Q: What does GGA-PBEsol give for diffusion of the interstitial Al along the (11-21) twin boundary in WC-type TaN (remark: not checked against measurements; some host atoms leave their sites in the lowest form)?
A: The segregation energy relative to the same defect in bulk TaN (negative = favourable) is -5.91 eV.